formula & space group & case & functional & remark & result \\
\hline
(100) SnNbY surface & P4/nmm, no. 129 & thickness t = 4.2 Å & HSE06 & - & work function Φ 3.32 eV \\
HoNi2Ge2 & I4/mmm & - & r2SCAN & not the ground state; doubtful: the cell isn't fully relaxed & electronic DOS in a window of about ±0.2 eV centered on the Fermi energy 3.353 states/eV per atom; electron spin polarization in an energy window around E$_{F}$ -80.94 %; highest spin magnetic moment among all atomic sites 3.664 Bohr magnetons \\